Mo$_2$Ti$_2$CN$_3$ (R3m, #160) | rVV10 | density of states within about 0.2 eV of the Fermi level 0.511 states/eV per atom
SiSn (R3m, #160), uniaxial strain ε = -1.5% along [11$\bar{2}$0] | revPBE+D3(BJ) | density of states within about 0.2 eV of the Fermi level 0.109 states/eV per atom